| formula | system | method | remark | Arrhenius activation energy of the reaction from the adsorbed state (250 °C) [eV] | log10 of the rate constant of the reaction from the adsorbed state in s⁻¹ (250 °C) | log10 of the reverse rate constant in s⁻¹ (250 °C) | log10 of the forward rate per site in s⁻¹, ignoring the reverse reaction (250 °C) |
|---|---|---|---|---|---|---|---|
| a-HfO2 (F coverage: 6.7 nm⁻²) | reaction MoCl5 → MoCl4* + Cl*, surface cell area 1.19 nm², p = 10 Pa | transition-state theory on rev-vdW-DF2//r2SCAN+rVV10 | this method missed its lab check on sticking probabilities; a lower path may exist; one patch of a glass that a learned potential made; the slab has a lower form | 0.14 | 10.9 | 7.0 | 4.1 |